Simulation summary

| crystal | symmetry | functional | remark | mixing enthalpy with respect to C2/m Ti$_2$N$_2$O and C2/m Zr$_2$N$_2$O [meV atom⁻¹] |
|---|---|---|---|---|
| N$_2$OTiZr | C2/m | DFT-LDA | doubtful: it includes the strain energy of another functional's geometry | -51.39 |